DFT results

When AlRb6Sb3 in P2_1/m, monoclinic is calculated with HSE06, the calculated band-gap energy is 0.9 eV.
When La6Sn3N2 in I4/mmm is calculated with HSE06, the calculated band-gap energy is 0.0 eV.
We ran HSE06 on F2Sn in P-3m1, trigonal and found that its calculated band-gap energy is 4.0 eV.
We ran GW (G₀W₀@r2SCAN) on N3WY in C2/c, monoclinic and found that its calculated band-gap energy is 3.5 eV.
We ran HSE06 on AlSi3Y3 in Cmcm, orthorhombic and found that its calculated band-gap energy is 0.0 eV.
When Sc6MgAl3 in P21/m is calculated with r²SCAN, the calculated band-gap energy is 0.0 eV.
When Ca2RuZnN in P4/mmm is calculated with r²SCAN, the calculated band-gap energy is 0.0 eV.
When C14H12N2O8 in P-1, triclinic is calculated with HSE06, the calculated band-gap energy is 3.4 eV.